First-principles data

Calculations on a surface Co atom (bonded to 7 Si, and to Cl of the adsorbate; 0.5 Å below the adsorbate-free surface's top heavy atom) beside reacted ZrCl4 (split into Cl3Zr (on Co and Si) and Cl (on Co and Si)) on clean Si-Co-Si trilayer-terminated CoSi₂(111) (adsorbate coverage of 0.91 per nm²) with r2SCAN+rVV10 (remark: other products may be lower) yield a Co-Si bond length (min) of 2.31 Å, a longest Co–Si bond length of 2.39 Å and a substrate–adsorbate bond distance d(Co–Cl) of 2.42 Å.